Simulation summary

| crystal | space group | system | functional | remark | result |
|---|---|---|---|---|---|
| YScInN3 | P3m1 | - | PET-OMat-S+D3(BJ) (machine-learned potential) | without LO-TO splitting | highest Γ-point phonon frequency 593 cm^-1 |
| yttrium oxide (Y2O3) | P-3m1 | in the unit cell of La2O3 | PBE | - | electron band mass 0.38 mₑ |